formula  symmetry  case  functional  N(E) within ~0.2 eV of E_F [states/eV per atom]
ordered Nb0.5Ta0.5C (110) surface  P4/mmm, tetragonal  d_slab = 6.7 Å  GGA-PBEsol  0.403